We ran DFT-r2SCAN on Ag substituting for Pd in Pd (Fm-3m) (1 in 27) and found that its lattice constant a is 3.918 Å, its doped-site bond distance d_avg, averaged over the 12 nearest neighbours is 2.776 Å and its change in cell volume per atom is 0.501 %. We ran DFT-r2SCAN on tantalum replacing cadmium in Cu₂CdSnTe₄ (I-42m, #121) (1 in 4) and found that its lattice constant a is 6.305 Å, its c is 12.30 Å, its doped-site bond distance d_avg, averaged over the 4 nearest neighbours is 2.635 Å and its change in cell volume per atom is 0.805 %. When NiCuZnAl (P4mm, #99) is calculated with DFT-r2SCAN, the lattice constant a is 2.893 Å, the c is 5.806 Å, the mass density is 7.335 g/cm^3, the average nearest-neighbour interatomic distance is 2.480 Å and the minimum nearest-neighbour distance is 2.437 Å. We ran DFT-HSE06 on nitrogen replacing oxygen (site 2 of 5) in LuScHfO₅ (Cmc2₁, #36) (1 in 20) and found that its lattice constant a is 3.993 Å, its b lattice parameter is 10.58 Å, its c is 10.77 Å, its doped-site bond distance d_avg, averaged over the 4 nearest neighbours is 2.247 Å and its change in cell volume per atom is 0.688 %. We ran DFT-r2SCAN on manganese replacing ruthenium (site 2 of 2) in six-layer hexagonal BaRuO₃ (1 in 6) and found that its lattice constant a is 5.713 Å, its c is 14.04 Å, its doped-site bond distance d_avg, averaged over the 6 nearest neighbours is 1.923 Å and its change in cell volume per atom is 0.207 %. When Mn substituting for Cr (site 1 of 2) in TiCrN2 (P-3m1) (1 in 12) is calculated with DFT-r2SCAN (remark: not the ground state), the lattice constant a is 2.986 Å, the c is 14.47 Å, the doped-site bond distance d_avg, averaged over the 6 nearest neighbours is 2.141 Å and the change in cell volume per atom is 0.428 %. When nitrogen replacing carbon (next to 3 Ta and 3 Ti) in Ti₂TaAlC₂ (P-3m1, #164) (1 in 16) is calculated with DFT-r2SCAN, the lattice constant a is 3.068 Å, the c is 18.77 Å, the doped-site bond distance d_avg, averaged over the 6 nearest neighbours is 2.167 Å and the change in cell volume per atom is -0.399 %. We ran DFT-r2SCAN on Mg substituting for Ca (13-fold site) in Ca4In2O (I41/amd) (1 in 16) and found that its lattice constant a is 4.913 Å, its c is 27.27 Å, its mean separation between the doped site and its nearest neighbour (NN) is 2.122 Å and its change in cell volume per atom is -1.536 %. When Co₇B₃ (P6₃mc, #186) is calculated with DFT-r2SCAN, the lattice constant a is 6.963 Å and the c is 4.284 Å. When Ti₃MnFe₂ (P4/mmm, #123) is calculated with DFT-PBEsol, the lattice constant a is 2.922 Å and the c is 8.786 Å. We ran DFT-PBEsol on In₂Ga₆N₇Sb (Pm, #6) and found that its lattice constant a is 5.297 Å, its b lattice parameter is 3.214 Å and its c is 13.50 Å. When I substituting for Te (site 1 of 3) in Hf2TiSe3Te3 (P3m1) (1 in 12) is calculated with r²SCAN+D3(BJ), the lattice constant a is 3.786 Å, the c is 19.48 Å, the doped-site bond distance d_avg, averaged over the 3 nearest neighbours is 2.941 Å and the change in cell volume per atom is -0.068 %. When Ag₃VTe₄ (Pmn2₁, #31) is calculated with DFT-r2SCAN, the lattice constant a is 8.732 Å, the b lattice parameter is 7.616 Å and the c is 7.398 Å. We ran DFT-r2SCAN on tin replacing aluminum (site 1 of 3) in Co₄CuAl₅ (P4/mmm, #123) (10% Sn) and found that its lattice constant a is 2.827 Å, its c is 14.95 Å, its doped-site bond distance d_avg, averaged over the 8 nearest neighbours is 2.563 Å and its change in cell volume per atom is 3.230 %. When selenium replacing tellurium (site 4 of 4) in HfSnTe₄ (Cmc2₁, #36) (1 in 24) is calculated with r²SCAN+D3(BJ), the lattice constant a is 4.053 Å, the b lattice parameter is 16.42 Å, the c is 11.42 Å, the doped-site bond distance d_avg, averaged over the 3 nearest neighbours is 2.689 Å and the change in cell volume per atom is -0.388 %. When scandium replacing barium in Ba₂InTaO₆ (Fm-3m, #225) (1 in 8) is calculated with DFT-PBEsol, the lattice constant a is 8.256 Å and the change in cell volume per atom is -0.534 %.